Relaxed structures from a DFT study of interstitial O near the interface of amorphous Al2O3 on amorphous In3GaZn2O8

They can include metastable forms and reference structures, such as a clean host or a free molecule. Learned potentials proposed many of the starting structures, and made any amorphous part.

A periodic cell (Al52Ga10In30O159Zn20, charge -1, net moment 1 μB), relaxed in r2SCAN:
271
Lattice="11 0 0 0 11 0 0 0 26.1985" pbc="T T T"
O 0.395 10.125 0.201
In 8.321 3.494 0.296
O 7.545 9.433 0.252
In 2.547 3.732 0.592
O 5.585 7.102 0.613
Zn 6.912 0.186 0.835
Zn 3.595 0.353 0.775
Ga 5.748 5.209 1.045
O 9.283 5.173 0.979
O 5.976 3.157 1.137
In 3.508 7.438 1.102
In 9.409 9.137 1.117
O 1.359 7.766 1.187
O 3.864 5.192 1.406
In 0.128 6.059 1.435
Zn 0.043 2.478 1.578
O 9.177 2.258 1.704
O 3.294 9.684 1.731
O 3.295 2.05 1.908
Zn 1.355 9.746 1.961
O 1.049 4.003 2.271
O 9.429 7.499 2.432
O 5.838 0.104 2.45
O 0.857 0.836 2.545
O 8.841 10.549 2.575
O 6.547 5.601 2.747
Zn 8.473 5.71 2.669
In 5.333 2.123 2.793
O 3.952 7.258 3.167
Zn 4.101 5.171 3.402
Ga 10.333 0.137 3.481
Ga 2.332 1.574 3.464
Zn 8.849 2.745 3.523
O 0.565 6.537 3.628
O 0.233 9.474 3.627
In 4.285 9.47 3.572
O 7.153 1.97 3.947
O 9.434 4.517 4.01
Ga 10.171 7.746 4.142
O 4.703 3.523 4.196
O 6.157 8.92 4.194
In 7.26 10.706 4.173
O 3.517 0.378 4.269
In 0.636 4.449 4.312
Zn 2.316 7.136 4.287
O 10.018 1.513 4.606
In 6.413 6.878 4.552
O 2.652 5.3 4.814
O 1.757 2.596 4.887
O 8.525 7.143 5.04
O 2.938 8.73 5.221
Zn 1.171 9.508 5.376
In 6.295 2.882 5.635
O 8.806 10.167 5.612
O 6.836 5 5.673
O 10.828 8.128 5.91
Zn 4.277 0.512 6.042
O 6.306 0.495 5.979
In 8.946 5.002 6.062
In 3.122 3.92 6.205
O 0.103 4.874 6.298
O 5.162 6.956 6.266
In 9.163 1.052 6.486
Zn 1.169 1.612 6.529
O 4.481 2.386 6.6
O 8.118 2.958 6.738
In 8.846 8.417 6.885
O 1.146 10.678 6.866
Zn 0.369 6.593 7.072
In 3.881 8.263 7.136
Zn 5.864 5.506 7.316
O 10.601 2.045 7.498
O 4.275 10.309 7.597
O 2.102 2.869 7.74
O 9.351 6.434 7.661
O 1.769 7.78 7.871
O 4.157 4.742 8.049
In 6.417 10.77 7.996
O 7.149 8.755 8.058
Ga 0.902 9.488 8.223
O 8.352 0.561 8.388
In 3.978 2.554 8.691
In 7.78 2.792 8.849
O 10.154 9.171 8.815
O 5.939 1.744 8.873
O 6.82 4.828 8.897
In 0.356 3.054 9.106
Zn 8.613 5.625 9.266
O 4.351 8.06 9.257
O 9.428 3.878 9.709
Zn 2.252 7.522 9.822
O 1.774 9.665 9.848
In 3.909 10.122 9.851
O 3.218 1.081 9.958
In 4.796 5.213 10.029
In 6.55 8.232 10.025
In 9.256 0.09 10.194
O 6.023 10.294 10.185
O 10.843 1.36 10.355
O 1.787 3.797 10.399
O 8.491 7.228 10.416
Ga 10.139 8.092 10.39
O 0.507 6.938 10.639
Zn 1.478 0.462 10.669
O 4.587 3.259 10.693
Zn 5.941 1.586 10.865
O 7.944 1.689 10.857
O 3.17 6.316 11.041
O 5.991 6.467 11.137
Ga 2.959 2.816 11.557
O 9.814 9.543 11.568
In 9.197 2.972 11.876
In 1.379 5.36 11.886
O 3.69 9.533 11.992
Zn 7.88 6.396 12.13
O 2.078 1.355 12.304
In 4.463 7.471 12.269
O 10.79 4.062 12.453
O 6.266 8.582 12.507
O 5.304 1.246 12.63
O 7.918 4.556 12.56
Zn 5.46 10.349 12.729
O 2.86 4.13 12.849
O 9.994 1.389 13.252
Ga 9.873 9.005 13.382
O 8.676 7.572 13.497
Ga 0.809 1.48 13.591
In 2.425 9.455 13.642
O 0.582 8.408 13.758
O 3.404 7.518 13.989
Ga 5.848 2.145 14.109
O 0.863 5.728 14.063
O 5.648 3.97 14.188
Al 10.88 4.305 14.186
Al 7.537 4.285 14.27
Zn 3.818 4.559 14.344
O 7.675 2.468 14.352
In 7.029 8.414 14.52
O 1.306 10.984 14.549
O 6.12 10.284 14.6
O 0.851 2.926 14.726
O 9.303 9.956 14.879
O 9.358 4.633 15.018
Al 0.666 7.15 15.03
In 9.087 1.11 15.162
O 7.187 5.736 15.326
O 5.041 1.563 15.733
O 3.045 9.396 15.7
Al 3.606 7.633 15.849
O 3.993 5.737 15.92
O 5.521 7.65 15.917
Al 8.833 6.168 16.027
O 10.184 7.352 15.962
Al 5.891 0.039 16.139
O 1.903 6.902 16.238
Al 1.782 10.526 16.248
O 2.934 3.517 16.285
Al 5.715 5.803 16.393
O 7.491 0.663 16.515
Al 1.179 2.644 16.476
O 7.992 8.134 16.505
Al 9.606 9.119 16.505
O 10.337 2.075 16.657
Al 2.323 5.192 16.689
O 1.999 1.141 16.885
Al 4.476 2.831 16.881
O 0.345 9.683 16.946
O 0.601 4.312 17.06
O 5.727 4.093 17.171
Al 9.736 3.578 17.418
Al 6.46 8.222 17.448
O 5.462 9.838 17.361
O 8.803 5.139 17.52
O 8.836 10.391 17.629
O 8.075 2.783 17.885
O 3.844 7.759 17.868
O 6.508 6.358 17.968
Al 7.243 4.328 18.11
Al 8.029 1.003 18.231
O 2.609 10.274 18.241
O 4.225 1.958 18.376
O 2.52 5.303 18.443
Al 4.085 9.404 18.366
Al 2.528 1.128 18.708
Al 0.856 9.621 18.676
O 1.426 2.578 18.846
Al 2.706 6.959 18.943
Al 1.079 4.376 19.08
O 6.521 0.532 19.158
O 10.207 3.53 19.217
O 1.347 8.005 19.205
O 6.778 8.512 19.203
O 10.199 9.101 19.342
O 9.315 0.993 19.55
O 0.028 5.767 19.5
O 0.792 0.217 19.585
Al 10.879 1.879 19.594
Al 7.181 6.786 19.645
Al 5.118 1.506 19.881
O 7.477 4.727 19.863
Al 10.665 7.452 19.943
Al 9.413 5.056 19.994
O 8.894 6.819 20.033
O 4.539 9.368 20.155
Al 6.411 9.982 20.249
Al 9.486 10.389 20.275
O 3.395 0.895 20.381
O 3.451 6.781 20.531
O 5.891 2.838 20.902
O 1.844 4.322 20.893
O 5.93 6.394 20.87
O 7.985 10.125 21.072
O 0.449 1.913 21.324
Al 6.114 4.645 21.279
Al 4.826 7.774 21.287
O 5.592 0.355 21.392
Al 0.941 0.193 21.477
Al 3.807 10.507 21.478
Al 2.957 5.501 21.619
O 2.09 9.85 21.579
O 9.765 4.68 21.718
O 0.148 7.432 21.66
O 10.405 10.411 21.776
O 6.161 8.747 21.998
Al 1.414 3.102 22.089
Al 6.439 1.715 22.222
O 4.366 4.563 22.185
Al 1.714 8.159 22.404
Al 0.16 5.762 22.554
O 3.63 8.261 22.59
Al 7.58 9.47 22.646
O 8.129 2.136 22.689
O 7.16 4.766 22.802
O 1.937 6.319 22.791
Al 8.724 3.866 22.895
O 2.794 2.384 22.979
O 0.709 4.072 23.315
O 3.979 10.895 23.314
O 1.005 0.414 23.479
Al 4.149 3.392 23.499
O 9.011 8.845 23.49
Al 10.473 9.976 23.461
O 7.054 10.94 23.643
O 5.589 2.358 23.662
Al 2.65 0.858 23.892
O 0.768 8.797 23.888
O 10.155 5.953 23.999
O 5.02 6.382 24.084
Al 8.347 1.185 24.222
Al 6.569 5.7 24.218
Al 4.13 7.837 24.208
Al 5.396 10.716 24.365
O 9.298 3.51 24.547
Al 9.31 7.365 24.486
O 9.803 0.275 24.588
O 7.59 7.046 24.83
O 5.367 9.022 24.834
Al 10.986 4.107 24.904
O 4.018 3.377 25.277
Al 0.501 0.702 25.355
O 2.818 8.016 25.359
O 2.334 0.753 25.581
O 7.447 1.734 25.644
Al 5.682 2.556 25.587
O 6.592 4.547 25.562
Al 1.029 8.438 25.655
O 5.178 0.72 25.822
O 0.381 2.455 25.812
Al 6.557 8.143 25.817
O 10.258 7.84 25.885
O 1.065 5.035 25.981

A periodic cell (Al52Ga10In30O159Zn20), relaxed in r2SCAN:
271
Lattice="11 0 0 0 11 0 0 0 26.1985" pbc="T T T"
O 7.539 9.47 0.239
O 0.332 10.061 0.2
In 8.242 3.516 0.393
In 2.559 3.743 0.638
O 5.545 7.164 0.628
Zn 6.931 0.232 0.801
Zn 3.601 0.332 0.768
O 9.227 5.18 1.01
Ga 5.735 5.272 1.042
O 5.979 3.186 1.143
In 3.466 7.453 1.099
In 9.393 9.097 1.076
O 1.311 7.727 1.153
O 3.857 5.215 1.413
In 0.093 6.02 1.418
Zn 0.05 2.42 1.615
O 9.182 2.238 1.708
O 3.272 9.669 1.736
O 3.295 2.03 1.909
Zn 1.335 9.707 1.953
O 1.039 3.981 2.263
O 5.853 0.109 2.425
O 9.447 7.489 2.416
O 0.866 0.79 2.554
O 8.859 10.507 2.575
Zn 8.463 5.722 2.718
In 5.339 2.119 2.788
O 6.528 5.629 2.754
O 3.929 7.261 3.164
Zn 4.13 5.185 3.414
Ga 10.335 0.089 3.5
Ga 2.343 1.534 3.468
Zn 8.872 2.721 3.535
O 0.569 6.512 3.622
O 0.256 9.439 3.642
In 4.281 9.446 3.572
O 7.163 1.961 3.94
O 9.444 4.499 4.016
Ga 10.194 7.737 4.131
O 4.714 3.521 4.2
O 6.155 8.918 4.202
In 7.271 10.694 4.15
O 3.542 0.357 4.277
In 0.651 4.434 4.315
Zn 2.311 7.121 4.298
O 10.039 1.488 4.606
In 6.426 6.884 4.572
O 2.662 5.286 4.818
O 1.772 2.573 4.881
O 8.545 7.129 5.024
O 2.95 8.707 5.24
Zn 1.187 9.49 5.393
In 6.319 2.869 5.63
O 8.833 10.15 5.596
O 6.857 4.988 5.675
O 10.846 8.103 5.915
Zn 4.32 0.481 6.043
O 6.349 0.481 5.988
In 8.966 4.987 6.065
In 3.152 3.884 6.181
O 0.117 4.849 6.307
O 5.181 6.937 6.281
In 9.173 1.033 6.484
Zn 1.185 1.591 6.526
O 4.513 2.359 6.598
O 8.138 2.945 6.743
In 8.871 8.404 6.873
O 1.166 10.659 6.882
Zn 0.391 6.571 7.071
In 3.893 8.239 7.145
Zn 5.885 5.479 7.317
O 10.617 2.022 7.498
O 4.312 10.281 7.606
O 2.129 2.852 7.735
O 9.367 6.424 7.662
O 1.784 7.758 7.89
In 6.447 10.749 8.007
O 4.183 4.714 8.053
O 7.183 8.736 8.06
Ga 0.922 9.469 8.236
O 8.377 0.549 8.396
In 4.011 2.535 8.682
In 7.803 2.773 8.848
O 10.174 9.156 8.834
O 5.965 1.719 8.894
O 6.842 4.811 8.909
In 0.389 3.049 9.082
Zn 8.631 5.614 9.258
O 4.384 8.024 9.269
O 9.457 3.871 9.719
Zn 2.256 7.5 9.837
In 3.94 10.1 9.849
O 3.254 1.062 9.943
O 1.803 9.65 9.859
In 4.811 5.21 10.024
In 6.574 8.191 10.013
In 9.286 0.082 10.198
O 6.055 10.252 10.211
O 10.871 1.364 10.361
O 1.782 3.792 10.421
O 8.506 7.189 10.447
Ga 10.146 8.07 10.397
Zn 1.513 0.466 10.646
O 4.613 3.251 10.701
O 0.519 6.928 10.678
Zn 5.966 1.6 10.885
O 7.973 1.691 10.87
O 3.181 6.295 11.052
O 6.014 6.437 11.167
Ga 2.984 2.826 11.549
O 9.811 9.523 11.574
In 9.267 2.979 11.832
In 1.389 5.349 11.919
O 3.72 9.526 11.996
Zn 7.889 6.337 12.155
O 2.148 1.341 12.292
In 4.469 7.455 12.269
O 10.808 4.064 12.527
O 6.268 8.554 12.551
O 5.368 1.221 12.665
O 8.002 4.515 12.684
Zn 5.504 10.327 12.713
O 2.881 4.116 12.867
O 10.065 1.377 13.194
Ga 9.88 8.974 13.37
O 8.689 7.539 13.527
Ga 0.881 1.49 13.564
In 2.433 9.45 13.624
O 0.589 8.395 13.765
O 3.405 7.529 13.989
O 0.874 5.705 14.116
Ga 5.918 2.071 14.16
O 5.699 3.894 14.254
Al 10.906 4.278 14.267
Al 7.571 4.216 14.372
Zn 3.857 4.477 14.368
O 7.725 2.393 14.511
In 7.037 8.39 14.521
O 1.306 10.974 14.532
O 6.21 10.307 14.631
O 0.874 2.881 14.758
O 9.313 9.948 14.871
Al 0.686 7.147 15.039
In 9.274 1.11 15.108
O 9.414 4.508 15.245
O 7.226 5.701 15.381
O 3.063 9.408 15.694
Al 3.612 7.639 15.841
O 5.202 1.544 15.859
O 4.002 5.745 15.889
O 5.545 7.65 15.921
O 10.206 7.357 15.976
Al 8.819 6.226 16.129
O 1.92 6.926 16.25
Al 1.795 10.532 16.23
Al 5.923 10.972 16.187
O 2.98 3.513 16.277
Al 5.707 5.803 16.4
Al 1.223 2.639 16.525
O 8.022 8.1 16.549
Al 9.62 9.098 16.468
O 7.71 0.428 16.609
O 10.363 2.049 16.689
Al 2.341 5.2 16.666
O 2.062 1.135 16.858
Al 4.501 2.832 16.927
O 0.294 9.757 16.921
O 0.626 4.339 16.988
O 5.705 4.124 17.203
Al 9.741 3.658 17.253
O 5.474 9.81 17.392
Al 6.46 8.196 17.48
O 8.539 10.498 17.466
O 8.811 5.206 17.622
O 8.029 2.836 17.78
O 3.838 7.753 17.864
O 6.495 6.367 17.983
Al 7.219 4.386 18.128
O 2.591 10.271 18.226
Al 7.979 1.171 18.36
O 4.205 1.986 18.421
O 2.516 5.311 18.424
Al 4.062 9.394 18.369
Al 0.825 9.655 18.648
Al 2.525 1.131 18.705
O 1.422 2.598 18.752
Al 2.661 6.973 18.927
Al 1.061 4.4 19.049
O 6.481 0.599 19.131
O 10.202 3.544 19.103
O 1.299 8.04 19.16
O 6.77 8.525 19.221
O 10.114 9.142 19.231
O 0.02 5.805 19.419
O 0.769 0.244 19.538
O 9.309 1.008 19.518
Al 10.873 1.913 19.53
Al 7.157 6.797 19.685
Al 5.078 1.553 19.943
O 7.444 4.743 19.871
Al 9.402 5.07 19.876
Al 10.621 7.48 19.887
O 8.877 6.838 20
O 4.508 9.385 20.142
Al 6.368 10 20.259
Al 9.465 10.403 20.262
O 3.332 0.922 20.4
O 3.391 6.81 20.528
O 1.803 4.337 20.876
O 5.888 6.409 20.883
O 5.88 2.85 20.956
O 7.954 10.192 21.048
O 0.442 1.935 21.261
Al 6.098 4.653 21.314
Al 4.788 7.791 21.291
Al 0.937 0.219 21.448
O 5.558 0.383 21.358
O 2.062 9.853 21.54
Al 3.777 10.523 21.471
O 9.797 4.665 21.578
Al 2.905 5.522 21.619
O 0.1 7.472 21.605
O 10.401 10.42 21.732
O 6.131 8.802 21.968
Al 1.357 3.128 22.08
O 4.321 4.597 22.197
Al 6.483 1.697 22.292
Al 1.663 8.176 22.373
Al 0.059 5.781 22.481
O 3.584 8.268 22.585
Al 7.523 9.583 22.643
O 8.144 2.302 22.677
O 7.146 4.86 22.822
O 1.834 6.321 22.774
Al 8.796 4.114 22.944
O 2.734 2.436 23.01
O 0.591 4.066 23.313
O 3.96 10.933 23.283
O 0.992 0.434 23.432
Al 10.419 10.009 23.426
O 6.994 0.09 23.549
Al 4.116 3.422 23.509
O 8.944 8.912 23.47
O 5.56 2.404 23.677
O 9.765 5.896 23.734
Al 2.627 0.874 23.875
O 0.712 8.816 23.855
O 4.955 6.419 24.105
Al 8.526 1.523 24.25
Al 6.512 5.759 24.23
Al 4.096 7.894 24.21
Al 5.384 10.793 24.341
Al 9.202 7.385 24.407
O 9.805 0.329 24.564
O 9.314 3.366 24.586
O 7.507 7.117 24.835
O 5.336 9.091 24.817
Al 0.045 3.849 24.951
O 3.985 3.39 25.296
O 2.772 8.034 25.347
Al 0.508 0.604 25.354
O 2.329 0.618 25.554
O 7.437 1.784 25.644
Al 5.662 2.582 25.582
O 6.569 4.607 25.575
Al 0.98 8.402 25.616
O 5.166 0.758 25.822
O 10.224 7.759 25.792
Al 6.506 8.21 25.825
O 0.433 2.331 25.851
O 0.995 4.951 25.958

A periodic cell (Al52Ga10In30O159Zn20, charge -1, net moment 1 μB), relaxed in r2SCAN:
271
Lattice="11 0 0 0 11 0 0 0 26.1985" pbc="T T T"
O 7.533 9.464 0.245
O 0.322 10.063 0.206
In 8.242 3.519 0.373
In 2.553 3.745 0.629
O 5.541 7.16 0.612
Zn 6.913 0.228 0.793
Zn 3.583 0.34 0.762
O 9.217 5.184 1.007
Ga 5.732 5.272 1.033
O 5.972 3.196 1.136
In 3.465 7.456 1.097
In 9.39 9.098 1.077
O 1.309 7.73 1.15
O 3.854 5.216 1.409
In 0.086 6.025 1.406
Zn 0.045 2.416 1.613
O 9.175 2.247 1.704
O 3.273 9.675 1.737
O 3.294 2.034 1.912
Zn 1.335 9.71 1.954
O 1.037 3.979 2.255
O 5.857 0.113 2.429
O 9.451 7.489 2.419
O 0.867 0.794 2.561
O 8.868 10.507 2.582
O 6.527 5.636 2.748
Zn 8.464 5.717 2.722
In 5.347 2.124 2.787
O 3.929 7.264 3.157
Zn 4.146 5.186 3.415
Ga 10.341 0.085 3.513
Ga 2.346 1.538 3.478
Zn 8.874 2.723 3.535
O 0.578 6.509 3.614
O 0.266 9.438 3.647
In 4.284 9.446 3.576
O 7.168 1.963 3.944
O 9.452 4.499 4.016
Ga 10.205 7.732 4.134
O 4.731 3.523 4.197
O 6.165 8.915 4.192
In 7.278 10.697 4.157
O 3.538 0.353 4.283
In 0.664 4.432 4.309
Zn 2.317 7.118 4.299
O 10.046 1.494 4.608
In 6.446 6.883 4.58
O 2.676 5.283 4.816
O 1.779 2.576 4.894
O 8.559 7.13 5.03
O 2.961 8.699 5.244
Zn 1.202 9.488 5.4
In 6.324 2.863 5.644
O 8.847 10.154 5.599
O 6.875 4.983 5.681
O 10.864 8.096 5.914
O 6.344 0.478 5.982
Zn 4.314 0.485 6.056
In 8.982 4.975 6.075
In 3.153 3.91 6.215
O 0.136 4.853 6.295
O 5.191 6.924 6.273
In 9.207 1.036 6.496
Zn 1.204 1.607 6.561
O 4.507 2.368 6.604
O 8.152 2.94 6.749
In 8.895 8.404 6.89
O 1.164 10.664 6.884
Zn 0.406 6.568 7.08
In 3.914 8.221 7.156
Zn 5.908 5.481 7.333
O 10.632 2.036 7.534
O 4.325 10.26 7.592
O 9.388 6.41 7.667
O 2.138 2.871 7.761
O 1.809 7.749 7.894
In 6.462 10.732 7.995
O 4.196 4.735 8.06
O 7.21 8.719 8.081
Ga 0.948 9.465 8.241
O 8.397 0.528 8.386
In 4.027 2.544 8.706
O 10.194 9.125 8.805
O 5.995 1.729 8.868
In 7.834 2.773 8.867
O 6.853 4.815 8.924
In 0.409 3.048 9.143
Zn 8.648 5.602 9.272
O 4.434 8.008 9.273
O 9.473 3.865 9.744
O 3.276 1.021 9.9
Zn 2.259 7.497 9.858
O 1.815 9.63 9.867
In 3.961 10.071 9.857
In 4.812 5.232 10.053
In 6.613 8.207 10.071
In 9.318 0.063 10.181
O 6.076 10.274 10.167
O 10.902 1.338 10.387
O 1.821 3.827 10.439
Ga 10.154 8.04 10.376
O 8.516 7.162 10.464
Zn 1.564 0.468 10.674
O 4.614 3.261 10.688
O 0.524 6.901 10.673
Zn 6.006 1.51 10.837
O 8.017 1.662 10.863
O 3.2 6.331 11.077
O 6.043 6.435 11.222
O 9.848 9.499 11.534
Ga 3.008 2.88 11.603
In 9.293 2.915 11.907
In 1.401 5.369 11.979
O 3.711 9.53 12.007
Zn 7.898 6.252 12.2
O 2.16 1.383 12.297
In 4.513 7.463 12.317
O 10.897 3.967 12.526
O 5.364 1.258 12.595
O 6.267 8.654 12.552
O 8.075 4.447 12.772
Zn 5.434 10.381 12.8
O 2.963 4.196 12.888
O 10.069 1.411 13.339
Ga 9.892 8.908 13.323
O 8.65 7.524 13.48
Ga 0.903 1.49 13.606
In 2.41 9.404 13.63
O 0.584 8.348 13.778
O 3.399 7.517 13.991
Ga 5.868 2.11 14.117
O 0.759 5.706 14.127
O 5.766 3.952 14.3
Al 10.94 4.184 14.282
Al 7.692 4.145 14.492
Zn 3.869 4.379 14.479
In 7.13 8.565 14.518
O 1.323 10.947 14.519
O 7.653 2.288 14.598
O 9.228 9.879 14.735
O 6.193 10.411 14.705
O 1.053 2.896 14.761
Al 0.612 7.127 15.101
In 9.243 1.079 15.274
O 9.462 4.159 15.27
O 4.716 1.548 15.504
O 7.366 5.694 15.46
O 3.115 9.427 15.692
Al 3.635 7.634 15.832
O 4.041 5.773 15.927
O 5.588 7.668 15.859
O 10.151 7.43 16.034
Al 5.532 0.07 16.161
O 1.928 6.926 16.236
Al 1.823 10.545 16.218
O 3.059 3.548 16.344
Al 5.767 5.784 16.359
Al 8.691 6.509 16.408
Al 1.322 2.651 16.546
Al 9.558 9.338 16.479
O 10.55 2.056 16.738
Al 2.391 5.215 16.704
O 7.999 8.251 16.653
O 2.153 1.127 16.851
Al 4.601 2.737 16.906
O 0.318 9.786 16.887
O 0.69 4.378 16.977
O 8.694 10.89 16.996
Al 9.831 3.683 17.136
O 6.39 1.245 17.175
O 5.778 4.093 17.177
O 5.367 9.813 17.387
Al 6.368 8.253 17.46
O 8.22 2.847 17.668
O 8.881 5.242 17.657
O 6.536 6.413 17.922
O 3.846 7.735 17.888
Al 7.964 1.114 18.119
Al 7.309 4.299 18.075
O 2.574 10.261 18.247
O 4.193 1.978 18.441
Al 4.022 9.374 18.416
O 2.527 5.318 18.463
Al 0.803 9.658 18.615
Al 2.533 1.133 18.696
O 1.45 2.598 18.735
Al 2.648 6.975 18.949
Al 1.054 4.396 19.038
O 10.253 3.575 19.086
O 6.507 0.539 19.216
O 1.298 8.059 19.168
O 6.723 8.528 19.215
O 10.099 9.149 19.214
O 9.255 0.99 19.422
Al 10.833 1.902 19.417
O 0.041 5.831 19.435
O 0.744 0.243 19.504
Al 7.142 6.791 19.633
O 7.434 4.715 19.82
Al 9.415 5.076 19.817
Al 5.061 1.534 19.947
Al 10.608 7.499 19.88
O 8.86 6.841 19.966
O 4.484 9.363 20.182
Al 9.433 10.428 20.222
Al 6.351 9.948 20.299
O 3.319 0.902 20.415
O 3.375 6.814 20.555
O 5.883 6.397 20.849
O 1.79 4.332 20.879
O 5.868 2.838 20.95
O 7.949 10.166 21.056
O 0.409 1.933 21.205
Al 6.103 4.642 21.273
Al 4.78 7.77 21.305
Al 0.908 0.226 21.379
O 5.553 0.37 21.378
O 2.027 9.859 21.548
Al 3.745 10.502 21.485
O 9.771 4.683 21.552
Al 2.888 5.508 21.622
O 0.078 7.486 21.606
O 10.375 10.437 21.706
Al 1.321 3.109 22.049
O 6.133 8.78 21.986
O 4.312 4.589 22.194
Al 6.477 1.696 22.276
Al 0.04 5.781 22.45
Al 1.644 8.175 22.367
O 3.57 8.291 22.588
O 8.135 2.294 22.67
Al 7.532 9.572 22.652
O 7.138 4.852 22.798
O 1.814 6.32 22.77
Al 8.789 4.104 22.918
O 2.705 2.425 22.998
O 0.562 4.049 23.291
O 3.94 10.931 23.291
O 0.951 0.435 23.436
Al 10.429 10.033 23.402
Al 4.098 3.4 23.488
O 8.956 8.918 23.476
O 7 0.084 23.562
O 5.546 2.384 23.67
O 9.769 5.897 23.729
Al 2.592 0.865 23.862
O 0.706 8.821 23.856
O 4.962 6.446 24.074
Al 8.497 1.501 24.24
Al 6.509 5.76 24.204
Al 4.091 7.911 24.207
Al 5.375 10.807 24.336
Al 9.21 7.387 24.399
O 9.783 0.325 24.571
O 9.295 3.371 24.576
O 7.509 7.116 24.822
O 5.332 9.104 24.82
Al 0.03 3.852 24.933
O 3.974 3.39 25.28
O 2.77 8.039 25.348
Al 0.485 0.608 25.351
O 2.31 0.621 25.548
O 7.423 1.786 25.641
Al 5.652 2.589 25.575
O 6.555 4.607 25.555
Al 0.974 8.407 25.613
O 5.155 0.763 25.825
O 0.414 2.335 25.847
O 10.223 7.753 25.797
Al 6.505 8.208 25.811
O 0.986 4.948 25.947
